| formula | case | functional | remark | result |
|---|---|---|---|---|
| c-boron nitride | H-vacancy pair (H_i–V_B), charge -1, spin 1/2, about Cs symmetry, nucleus: H with 1 N at 1.04 Å, part of the defect, 2.09 Å from the atom with the most spin | r2SCAN on HSE06 geometries | - | ¹H isotropic hyperfine coupling constant 1.11 MHz; ¹H dipolar hyperfine coupling T (A∥ = a_iso + 2T) 5.35 MHz; integrated spin magnetization in the atom's Voronoi volume 0.014 electrons |
| sapphire (aluminum(III) oxide) | H-Ca pair (H_i–Ca_Al), charge +1, spin 1/2, about C1 symmetry, nucleus: H with 1 O at 0.99 Å and 1 Ca at 2.15 Å, part of the defect, 6.02 Å from the atom with the most spin | DD-PBE0 on HSE06 geometries | - | ¹H isotropic hyperfine coupling constant 0.07 MHz; ¹H dipolar hyperfine coupling T (A∥ = a_iso + 2T) 0.71 MHz; integrated spin magnetization in the atom's Voronoi volume 0.000 electrons |
| GaAs (gallium monoarsenide) | H-B pair (H_i–B_Ga), charge 0, spin 1/2, about C3v symmetry, nucleus: H with 1 B at 1.23 Å, part of the defect, 2.02 Å from the atom with the most spin | PBEsol on HSE06 geometries | - | ¹H isotropic hyperfine coupling constant 60.9 MHz; ¹H dipolar hyperfine coupling T (A∥ = a_iso + 2T) 18.3 MHz; integrated spin magnetization in the atom's Voronoi volume 0.118 electrons |
| ferroelectric orthorhombic hafnium(IV) oxide | H-Ti pair (H_i–Ti_Hf), charge 0, spin 1/2, about C1 symmetry, nucleus: H with 1 O at 0.97 Å, 1 Ti at 2.30 Å and 1 Hf at 2.43 Å, part of the defect, 2.3 Å from the atom with the most spin | HSE06 | the electron may be partly the host's own | ¹H isotropic hyperfine coupling constant 4.25 MHz; ¹H dipolar hyperfine coupling T (A∥ = a_iso + 2T) 6.92 MHz; integrated spin magnetization in the atom's Voronoi volume 0.011 electrons; s-orbital spin population in the atom's PAW sphere 0.001 electrons |